DFT results

When the reaction O-H* + Hf(MeCp)2Me(OMe) → O-Hf(MeCp)2(OMe)* + CH4 (Hf(MeCp)2Me(OMe) = methoxo(methyl)bis(methylcyclopentadienyl)hafnium) on amorphous SiO₂ film surface with an areal OH density of 4.1/nm² (1.45 nm² slab cell, gas phase at 10 Pa) is calculated with transition-state theory on HSE06-D3(BJ)//r2SCAN+rVV10 (remark: r2SCAN+rVV10 missed its lab check on sticking probabilities; a lower path may exist; one patch of a glass that a learned potential made; the reference surface relaxed to a lower form; the slab has a lower form; with estimated vibrations), the Arrhenius activation energy of the reaction from the adsorbed state (250 °C) is 0.83 eV, the log10 of the rate constant of the reaction from the adsorbed state in s⁻¹ (250 °C) is 4.3, the log10 of the reverse rate constant in s⁻¹ (250 °C) is -6.1 and the log10 of the reaction probability per collision (250 °C) is -0.4.
When CCHCH(C)O adsorbed on Ru(0001) is calculated with rev-vdW-DF2, the shortest bond from adsorbate C to surface Ru is 1.95 Å, the shortest bond from adsorbate O to surface Ru is 2.12 Å, the longest C-C bond length within the adsorbate is 1.51 Å, the longest C-H bond length within the adsorbate is 1.10 Å and the C-O bond length within the adsorbate is 1.47 Å.
When *AlH(CH₃)Cl → *AlHCl + *CH₃ on the Al-terminated (110) facet of Al₃Ta is calculated with harmonic transition-state theory on RPBE//rev-vdW-DF2, the log10 of the forward rate constant in s⁻¹ (200 °C) is 4.2, the log10 of the forward rate constant in s⁻¹ (300 °C) is 5.7, the log10 of the forward rate constant in s⁻¹ (400 °C) is 6.7, the log10 of the backward rate constant in s⁻¹ (300 °C, per site at unit coverages) is 9.9 and the log10 of the reaction probability per collision from the gas (300 °C) is -0.9.
When the etch step (*N)2(*NH)Zr(NH2) + HCl(g) → (*N)2(*NH)ZrCl + NH3(g) (HCl replacing NH2; Zr in place of the reacting Si atom; the site also has a dative bond to *NH) on β-phase Si₃N₄ (0001) surface functionalized with NH₂ at 6.0 groups/nm² and NH at 6.0 groups/nm² (lateral cell size: 1.50 nm²) is calculated with r2SCAN+rVV10 (remark: this method missed its lab check on barriers; a barrierless path may exist; a higher saddle may lie on the way; the saddle covers only a later part of the step; the saddle may be that of another motion), the activation barrier (from the start of the path) is 0.37 eV, the transition-state energy (relative to the separated reactants) is -1.72 eV and the overall barrier (largest rise from any state to a later one, desorption included) is 0.57 eV.
We ran PBEsol ΔSCF on r2SCAN geometries on a substitutional sulfur impurity at the oxygen site neighboring a substitutional lithium impurity at the zinc site in wurtzite ZnO (charge -1, atom: S with 3 Zn at 2.22 to 2.23 Å and 1 Li at 2.27 Å, part of the defect) (remark: such values missed their lab check, which had only other elements) and found that its core-level S 2p binding-energy shift (relative to S on O's site at charge 0) is -0.85 eV.
When an O atom (bonded to 1 Ga and 3 Zn; 2.90 Å from the defect) at an O vacancy holding one H (charge +1; as H on metal; the missing O was bonded to 2 Ga and 1 Zn; nearest metals Ga at 1.8 Å, Ga at 1.9 Å, Zn at 2.6 Å, Zn at 3.0 Å and Zn at 3.2 Å) in amorphous InGaZnO₄ with a low mass density of 5.24 g cm⁻³ is calculated with HSE06 on r2SCAN geometries (remark: such values missed their lab check; a learned potential made the glass), the quadrupole coupling C_Q of ¹⁷O is 2.51 MHz.
We ran HSE06-D3(BJ)//r2SCAN+rVV10 on the etch reaction HfF4(s) + 4 C2H6(g) → Hf(C2H5)4(g) + 4 HF(g) of bulk crystalline HfF₄ (space group C2/c) (remark: only r2SCAN+rVV10 has a lab check's verdict) and found that its overall reaction energy per atom removed is 12.06 eV.
We ran CCSD(T)//ωB97X-D3(BJ) on the gas-phase dissociation NiHI → NiI + H (remark: not checked against measurements) and found that its bond dissociation energy at 0 K is 2.15 eV.
When the gas-phase dissociative electron attachment e⁻ + Ru(cod)(CO) → Ru(CO)⁻ + cod (cod: 1,5-cyclooctadiene) is calculated with B2GP-PLYP-D3(BJ)//ωB97X-D3(BJ) (remark: not checked against measurements; spin-contaminated), the thermochemical threshold energy at 0 K is 2.11 eV.
When the product-side complex on the gas-phase pathway from WCl₅ + SiH(NH₂)₃ to WHCl₄ + SiCl(NH₂)₃ (doublet; second reactant: a molecular model of a hydride on nitride; surface modeled: silicon nitride) is calculated with ωB97X-D3(BJ), the Si-Cl distance (bond that the reaction forms) is 2.04 Å and the Si-Cl Mayer bond order (bond that the reaction forms) is 1.18.
When an F atom (in C4F5; bonded to C; F-C 1.38 Å; one of 2 alike) of reacted hexafluorobutadiene (split into C4F5 (on Hf and O) and F (on Hf)) on bare monoclinic HfO2(-111) (coverage 0.76 per nm²) is calculated with r2SCAN on r2SCAN+rVV10 geometries (remark: other products may be lower), the Bader charge of F (ground state) is -0.65 e, the Bader charge of F (with the core hole, counting its charge) is 0.06 e, the adsorbate's gain of Bader electrons with the core hole (which overstates the charge transfer) is 0.20 and the range of the initial-state F 1s shifts over the like atoms (highest less lowest) is 0.22 eV.
We ran HSE06//r2SCAN+rVV10 on bare rutile SnO2(110) (remark: a thin slab's edges, which may be those of its other face) and found that its valence band maximum relative to the vacuum level is -8.64 eV and its conduction band minimum relative to the vacuum level is -6.22 eV.
When a cell of 16 MgO formula units in the NaCl structure with 2 Be substituting for Mg (one quasi-random cell, (001) film at 0% biaxial strain, space group Cm, pseudocubic axes a ≤ b) is calculated with GGA-PBEsol (remark: the same calculation in r2SCAN+rVV10 missed its lab check; r2SCAN+rVV10 missed a lab check of how strain shifts anatase's soft mode), the soft-mode frequency along a is 440 cm-1, the soft-mode frequency along b is 388 cm-1, the soft-mode frequency along c is 440 cm-1, the soft-mode share of the ionic permittivity along a is 0.13, the soft-mode share of the ionic permittivity along b is 0.34 and the soft-mode share of the ionic permittivity along c is 0.13.
When CaAg (space group #63) is calculated with r2SCAN+SOC (remark: not checked against measurements), the Fermi surface area summed over both spins is 22.3 Å⁻², the mean Fermi velocity is 7.07 ×10⁵ m/s and the density of states at the Fermi level is 0.650 states/(eV atom).
We ran ωB97X-D3(BJ) on the transition state of the gas-phase reaction Hf(CH3)2Cp2 + C6H5OH → Hf(OC6H5)(CH3)Cp2 + CH4 (singlet path; second reactant: a molecular model of a phenolic hydroxyl; surface modeled: an oxidised carbon mask, or a resist) and found that its magnitude of the imaginary frequency is 726 cm-1 and its total Hirshfeld charge on the first reactant's atoms is 0.04 e.
When the gas-phase ion-pair formation e⁻ + Ru(PF3)3 → Ru(PF3)2⁺ + PF3⁻ + e⁻ is calculated with PBE0-D3(BJ)//ωB97X-D3(BJ) (remark: not checked against measurements; a ground state's spin is unsure), the thermochemical threshold energy at 0 K is 9.08 eV.
We ran LAK on r2SCAN geometries on an In atom (neighbours O at 2.06, 2.14, 2.16, 2.21 and 2.26 Å; nearest metal Zn at 3.03 Å; 2.11 Å from the defect) at an O vacancy (charge +1; the missing O was bonded to 1 In, 1 Ga and 2 Zn; nearest metals Zn at 1.8 Å, Zn at 2.1 Å, In at 2.1 Å, Ga at 2.4 Å and Zn at 3.5 Å) in amorphous In-Ga-Zn oxide (In:Ga:Zn = 1:1:2) (remark: a learned potential made the glass; it may ionize in a larger cell; this form is never the stable one in HSE06) and found that its net s spin on the atom (in its PAW sphere) is 0.006 electrons, its net p spin on the atom (in its PAW sphere) is 0.003 electrons and its net d spin on the atom (in its PAW sphere) is 0.002 electrons.
When gas-phase ligand exchange between Ga(CH₃)₃ and SiH₂I₂ to form Ga(CH₃)₂I and SiH₂ICH₃ is calculated with r2SCAN-D4//ωB97X-D3(BJ) (remark: not checked against measurements), the reaction enthalpy at 298 K is -90.2 kJ/mol.
When a substitutional silicon impurity at the nitrogen site in wurtzite AlN (most stable geometry for each charge state) is calculated with r²SCAN (remark: not checked against measurements), the relaxation volume (charge +1, Fermi level at the valence band top) is 16.7 Å³, the relaxation volume (charge +1, Fermi level at the conduction band bottom) is 23.5 Å³, the slope of the formation energy with tensile biaxial strain in the (001) plane (charge +1, Fermi level at the valence band top) is -283 meV/%, the slope of the formation energy with tensile strain under uniaxial stress along [100] (charge +1, Fermi level at the valence band top, minimum over orientations) is -125 meV/% and the slope of the formation energy with tensile strain under uniaxial stress along [100] (charge +1, Fermi level at the valence band top, maximum over orientations) is -53 meV/%.
We ran scalar-relativistic ωB97M-V on an isolated pair of neutral F and Mg atoms (lowest electronic state found, spin-unrestricted) (remark: unlike r2SCAN's) and found that its net number of unpaired spins (0.1 Å apart) is 1, its net number of unpaired spins (0.3 Å apart) is 1, its net number of unpaired spins (0.35 Å apart) is 1 and its net number of unpaired spins (0.4 Å apart) is 1.
We ran transition-state theory on optB88-vdW//r2SCAN+rVV10 on bis(cyclopentadienyl)dihydridomolybdenum adsorbed on a full inhibitor layer of bis(dimethylamino)dimethylsilane (bound by SiMe2(NMe2)2 → SiC4H12N* + C2H6N*; 1.3 per nm²) on bare W(110) surface (1.48 nm² periodic slab model) (remark: not checked against measurements; with estimated vibrations) and found that its Arrhenius activation energy of molecular desorption (250 °C) is 0.70 eV, its log10 of the rate constant of molecular desorption in s⁻¹ (150 °C) is 8.6, its log10 of the rate constant of molecular desorption in s⁻¹ (250 °C) is 10.3 and its log10 of the rate constant of molecular desorption in s⁻¹ (350 °C) is 11.3.
We ran r²SCAN on an O atom (bonded to 1 Ga and 2 Zn; 3.23 Å from the defect) at an O vacancy (charge 0; the missing O was bonded to 1 In, 1 Ga and 1 Zn; nearest metals Ga at 1.5 Å, In at 1.9 Å, Zn at 2.5 Å, Ga at 3.4 Å and Zn at 3.5 Å) in a-InGaZnO (In:Ga:Zn = 2:1:1) (remark: such values missed their lab check; a learned potential made the glass) and found that its quadrupole coupling C_Q of ¹⁷O is 4.30 MHz and its field-gradient asymmetry η is 0.63.
When fluorine impurity at the Σ5 (210)[001] symmetric tilt boundary in fcc rhodium (areal solute density 1.24 atoms/nm²) is calculated with RPBE (remark: the same calculation in r2SCAN missed its lab check), the segregation energy from its most stable site in bulk Rh (negative if bound) (most stable site) is -1.18 eV.
When an O vacancy near the interface of SiO2 on 4H-SiC(11-20) (3.9 Å into the amorphous SiO2 from interface 1, at a site bonded to 2 Si) is calculated with r²SCAN (remark: one site in one model; not converged with the cell's size; the same calculation in HSE06 missed its lab check), the effective correlation energy U (charge +1) is -1.93 eV.